Simulation summary

adsorbed CH₃CHOH on the ruthenium (0001) surface already bearing 1.9 methylcyclopentadienyl groups per square nanometer, 1.59 nm² of surface per periodic cell / optB88-vdW//rev-vdW-DF2 (remark: the same calculation in rev-vdW-DF2 missed its lab check on clean surfaces; the clean surface's cell may differ in width) / shift in adsorption energy vs. the clean surface (positive if weaker) 0.12 eV